First-principles data

Crystal; Space group; Case; Method; Remark; Result
amorphous In2O3; -; "In atom (with a share of the trapped electrons; neighbours O at 2.07, 2.12, 2.20, 2.39 and 2.51 Å; nearest metal In at 2.87 Å; 1.84 Å from the defect) at an O vacancy (charge 0; the missing O was bonded to 4 In; nearest metals In at 1.6 Å, In at 1.8 Å, In at 2.2 Å, In at 2.5 Å and In at 3.6 Å)"; r2SCAN; "not checked against measurements; a learned potential made the glass; with the core hole its sign may differ"; "initial-state In 1s binding-energy shift (relative to its element's mean in the defect-free film) 0.25 eV; initial-state In 1s binding-energy shift (relative to the same atom without the defect) 0.20 eV"
the gas-phase dissociative ionization e⁻ + SiHEt → SiEt⁺ + H + 2 e⁻; -; -; CCSD(T)//ωB97X-D3(BJ); not checked against measurements; thermochemical threshold energy at 0 K 10.01 eV
amorphous indium gallium zinc oxide with an atomic ratio of In:Ga:Zn = 1:2:1; -; "Ga atom (with a share of the trapped electrons; neighbours O at 1.83, 1.89 and 1.91 Å; nearest metal In at 2.92 Å; 1.68 Å from the defect) at an O vacancy (charge 0; the missing O was bonded to 1 In and 2 Ga; nearest metals In at 1.6 Å, Ga at 1.7 Å, Ga at 2.9 Å, In at 3.1 Å and Zn at 3.4 Å)"; r2SCAN; "not checked against measurements; a learned potential made the glass; includes a lasting rearrangement of the glass; with the core hole its sign may differ"; "initial-state Ga 1s binding-energy shift (relative to its element's mean in the defect-free film) 0.17 eV; initial-state Ga 1s binding-energy shift (relative to the same atom without the defect) 0.17 eV"
amorphous indium gallium zinc oxide with an atomic ratio of In:Ga:Zn = 5:1:6; -; "O atom (bonded to 2 In and 2 Zn; 2.73 Å from the defect) at an O vacancy holding one H (charge -1; as H on metal; the missing O was bonded to 2 In and 2 Zn; nearest metals Zn at 1.8 Å, In at 2.0 Å, Zn at 2.3 Å, In at 2.7 Å and In at 3.7 Å)"; LAK on r2SCAN geometries; "such values missed their lab check; a learned potential made the glass; it may ionize in a larger cell; metals trap two of the electrons, and in HSE06 such forms are almost never as stable as charge +1"; quadrupole coupling C_Q of ¹⁷O -1.71 MHz
gaseous As(OH); -; -; PBE0-D3(BJ); -; "dipole moment 1.33 D; HOMO energy -6.06 eV; theoretical HOMO-LUMO gap 3.55 eV; zero-point energy 32.6 kJ/mol; standard entropy at 298 K 255 J/(mol K); harmonic wavenumber of the strongest infrared band 690 cm-1"
Ru; P63/mmc; H-H pair (interstitial H), 96-site supercell, 5.16 Å apart, sharing no host neighbours, each H beside 6 Ru; r2SCAN; not checked against measurements; binding energy (positive if they attract) -0.005 eV
HfI4 adsorbed on diamond(100)-(2×1) with one H on each dimer atom; -; not dissociated, surface concentration 0.99E14 cm-2; r2SCAN+rVV10; -; "net Bader charge on the adsorbate 0.02 e; vacuum level shift on adsorption 0.00 eV"
C2H4 adsorbed on Si(100)-(2×1), with one OH and one H on each dimer, and every OH on the same side of the row; -; coverage 0.85 per nm², reacted: 2 of its C on 1 Si, inserted into a surface bond, and in the surface 1 Si-Si bond opened; HSE06-D3//r2SCAN+rVV10; "not checked against measurements; other products may be lower"; reactive adsorption energy from the gas (negative if exothermic) -1.42 eV
the gas-phase dissociative ionization e⁻ + SbCl2I → SbClI⁺ + Cl + 2 e⁻; -; -; r2SCAN-D4//ωB97X-D3(BJ); not checked against measurements; thermochemical threshold energy at 0 K 11.33 eV
InGaZnO4 (amorphous, low density, 5.53 g/cm³); -; "Ga atom (bonded to 5 O; 3.76 Å from the defect) at an O vacancy (charge +2; the missing O was bonded to 2 Ga and 1 Zn; nearest metals Ga at 1.8 Å, Zn at 2.0 Å, Ga at 2.1 Å, Ga at 3.3 Å and Ga at 3.7 Å)"; r2SCAN; "not checked against measurements; a learned potential made the glass; without the cell's charged background, about 0.2 eV higher per unit of positive charge; with the core hole its sign may differ"; "initial-state Ga 1s binding-energy shift (relative to its element's mean in the defect-free film) 0.38 eV; initial-state Ga 1s binding-energy shift (relative to the same atom without the defect) 0.48 eV"
beta-silicon carbide; -; Cr at the Si position, most stable configuration of each charge state; HSE06; not checked against measurements; isotropic principal value of the elastic dipole (positive if it expands the crystal) (charge 0) 4.1 eV
H-containing amorphous SiOCN (11 at.% H, simulated as Si40O40N18C10H14); -; reaction Si-N + H2O → Si-OH + H-N of one molecule with one Si-N bond, one scissile bond (1.75 Å) chosen for a low-lying product state, attacked Si centre bound to 2 O and 2 N, leaving-group N bound to 3 Si at 125° and 126° to the scissile bond; transition-state theory on r2SCAN+rVV10; "not checked against measurements; the glass is a bond-switching model; no tunnelling or back reaction"; "log10 of the prefactor in s⁻¹ (including the zero-point term, 25 °C) 13.2; log10 of the rate constant in s⁻¹ (once the molecule is beside the bond, 400 °C) -0.7; log10 of the rate per bond in s⁻¹ (in equilibrium with the gas at 1 bar, 400 °C) -2.6; log10 of the prefactor in s⁻¹ (including the zero-point term, 400 °C) 12.1; log10 of the rate constant in s⁻¹ (once the molecule is beside the bond, 900 °C) 4.4; log10 of the rate per bond in s⁻¹ (in equilibrium with the gas at 1 bar, 900 °C) 0.8"
tetragonal Al4Ca; I4/mmm; (100) single crystal, transport along [010], fully diffuse surface scattering (p = 0); r2SCAN + a Boltzmann size-effect model; "not checked against measurements; its bulk resistivity comes from a calculation that missed its lab check"; "thin-film resistivity at 295 K (5 nm thick) 33.8 μΩ cm; thin-film resistivity at 295 K (10 nm thick) 25.9 μΩ cm; thin-film resistivity at 295 K (20 nm thick) 21.8 μΩ cm"
alpha-quartz silica; -; P at the O position, N↑ − N↓ equivalent to 1 μB at q = +2 and 2 μB at q = +1, higher-lying local minimum at q = +1; HSE06; "it has rearranged away from the named sites; such energies were too low in their lab check"; "vertical emission energy if radiative (electron capture at charge +2) 2.27 eV; vertical photoionization energy (electron release from charge +1) 7.32 eV; vertical emission energy if radiative (hole capture at charge +1) 0.50 eV; vertical photoionization energy (hole release from charge +2) 5.56 eV"
gas-phase reaction SiCl2(AsH3) → SiCl2 + AsH3; -; -; CCSD(T)//PBE0-D3(BJ); not checked against measurements; bond dissociation enthalpy at 298 K 14.4 kJ/mol
bare WC(0001), ending in W; -; recoil ejection of C from the surface, C sitting 1.35 Å below the top atom, 6-fold coordinated to substrate W, kicked straight out along the normal, lateral cell area 0.88 nm², 0 K; r2SCAN; -; "mean length of its C-W bonds to the surface (before the kick) 2.18 Å; Bader charge of the kicked C (before the kick) -1.23 e; mean Bader charge of the W bonded to it (before the kick) 0.93 e"
bare W(110); -; "C atom (bonded to 3 H and N; one of 2 alike) of intact adsorbed 1,3-dimethylimidazol-2-ylidene, coverage 0.88 per nm²"; PBEsol ΔSCF on r2SCAN+rVV10 geometries; its lab check passed, but had no case like this; core-level C 1s binding energy (from the Fermi level, calibrated to one measured line) 286.02 eV
amorphous Ga-Zn oxide (Ga:Zn = 1:2); -; O atom (neighbours Zn at 1.93 Å (which has 4 O), Zn at 1.95 Å (4 O), Zn at 2.00 Å (4 O), Zn at 2.13 Å (4 O)), defect-free, quenched sample 1; r2SCAN ΔSCF; "not checked against measurements; a learned potential made the glass"; core-level O 1s binding-energy shift (relative to its element's mean in the defect-free film) -0.08 eV
α-alumina; -; La at the Al position next to a vacant O site, charge 0, atom: Al with 5 O at 1.83 to 2.03 Å, 1.9 Å from the defect; r2SCAN ΔSCF; such values missed their lab check, which had only other elements; "core-level Al 2p binding-energy shift (relative to the perfect crystal) -1.01 eV; initial-state part of the Al 2p shift (relative to the perfect crystal) -0.29 eV; final-state (screening) part of the Al 2p shift (relative to the perfect crystal) -0.72 eV"
amorphous ternary oxide containing gallium and zinc in a mole ratio of 5 to 1; -; "Ga atom (bonded to 5 O; 3.87 Å from the defect) at an O vacancy holding one H (charge +1; as H on metal; the missing O was bonded to 2 Ga and 1 Zn; nearest metals Ga at 1.9 Å, Ga at 2.0 Å, Ga at 3.2 Å, Ga at 3.3 Å and Zn at 3.5 Å)"; r2SCAN; "such values missed their lab check; a learned potential made the glass"; "quadrupole coupling C_Q of ⁷¹Ga 7.7 MHz; field-gradient asymmetry η 0.87"
SiMe4 adsorbed on hydroxylated monoclinic HfO2(-111), with 2.3 terminal OH, 2.3 bridging OH and 2.3 H2O per nm²; -; not dissociated, surface concentration 0.76E14 cm-2; rev-vdW-DF2//r2SCAN+rVV10; not checked against measurements; adsorption energy (negative if bound) -0.41 eV
bare Cu(111) surface; -; "reaction CHO2* → H* + CO2 at a full inhibitor layer of HCOOH (bound by HCOOH → CHO2* + ½ H2; 6.7 per nm²), supercell area of 1.48 nm²"; transition-state theory on rev-vdW-DF2//r2SCAN+rVV10; "r2SCAN+rVV10 missed its lab check on layers' densities and losses; a higher saddle may lie on the way; other bonds change too"; "Arrhenius activation energy of the forward reaction (250 °C) 0.73 eV; log10 of the rate constant of the forward reaction in s⁻¹ (250 °C) 6.8; log10 of the reverse rate constant in s⁻¹ (250 °C) 4.6"
isolated ZnO(11-20) slab of 8 cation planes built from the P6_3mc wurtzite phase; -; no adsorbates; r2SCAN+rVV10; not checked against measurements; "mean bond length of O bound to 3 cations (at the surface) 1.89 Å; mean Bader charge of O bound to 3 cations (at the surface) -1.21 e"
x = 1.75 composition of a-SiOₓ modeled by Si40O70; -; one Ar atom, single-cell bottleneck in a ring containing 7 silicon and 6 oxygen atoms, center-to-nearest-atom distance 2.44 Å in the pristine glass, closest approach 2.71 Å between Ar and O; r2SCAN on r2SCAN+rVV10 geometries; "not checked against measurements; the glass is a bond-switching model"; "barrier to permeation (highest point of the easiest path through the glass, relative to the free gas) 0.86 eV; barrier to diffusion (highest point of the easiest path through the glass, relative to the lowest site) 0.93 eV"
surface reaction SiH2I2(a) → SiHI2(a) + H(a) on the Si termination of TiSi(210) (unit cell axes b < c < a); -; -; RPBE//rev-vdW-DF2; it probably has a faster way to split; "activation barrier from the adsorbed reactant 0.17 eV; energy of the transition state relative to the gas-phase reactant -0.60 eV"
bare Pt(111) surface; -; one impact of a neutral 6.8 eV Xe atom, at peak projectile force in an impact at 45° to the surface normal on a slab at 0 K, incoming line at perpendicular distances of 0.89 and 1.11 Å from two uppermost Pt atoms; r2SCAN molecular dynamics; one trajectory, not a mean; "force on the projectile 14.2 eV/Å; distance from the projectile to the nearest Pt atom 2.12 Å; depth of the projectile (below the host's highest atom, negative above it) -1.94 Å; kinetic energy of the projectile 2.62 eV"
SiMe3(NMe2) adsorbed on Ge(100)-(2×1), with one H on each dimer atom; -; not dissociated, surface concentration 0.78E14 cm-2; HSE06-D3//r2SCAN+rVV10; not checked against measurements; adsorption energy (negative if bound) -0.59 eV
gas-phase reaction Ga(OiPr) → Ga(OH) + propene; -; -; PBE0-D3(BJ); not checked against measurements; "reaction enthalpy at 298 K 67.1 kJ/mol; reaction entropy at 298 K and 1 bar 159 J/(mol K)"
cubic tantalum; Im-3m; V solute–vacancy exchange jump into a neighboring Ta site, migration path of 2.86 Å, initial-to-final site vector (0.5, 0.5, 0.5) in crystal coordinates; PBEsol; "not checked against measurements; not relaxed in its magnetic state"; energy barrier 0.68 eV
balanced reaction Mo(CH2CHCH2)4(g) + 12 H2O(g) ⟶ Mo(s) + 22 H2(g) + 12 CO(g); -; -; r2SCAN+rVV10//rev-vdW-DF2; this method missed its lab check, putting depositions too far uphill; "electronic reaction energy 22.00 eV; reaction free energy with each gas at 1 bar (200 °C) 4.03 eV; reaction free energy with each gas at 1 bar (300 °C) 1.26 eV; reaction free energy with each gas at 1 bar (400 °C) -1.56 eV"
the aqueous cleavage of the Si-N bond of Si(NH2)2F-NHSiH3 (a cluster model of silicon nitride) by acid hydrolysis with H3O⁺; -; 6 further explicit waters, etchant at 1 mol/L, associative path; ωB97M-V/C-PCM//B3LYP-D4; "this method missed its lab check; in ωB97M-V/SMD it lies below a neighboring minimum, so is no barrier from that side"; "Gibbs energy of the second transition state relative to the separated reactants (2 H transfers, 25 °C) -14.7 kJ/mol; Gibbs energy of the fifth transition state relative to the separated reactants (H transfer, 25 °C) -39.6 kJ/mol"
gas-phase reaction Cu(hfac)2(NCMe) → Cu(hfac)2 + MeCN; -; NCMe: acetonitrile, hfac: hexafluoroacetylacetonato; ωB97M(2)//PBE0-D3(BJ); this method missed its lab check; bond dissociation enthalpy at 298 K 43.2 kJ/mol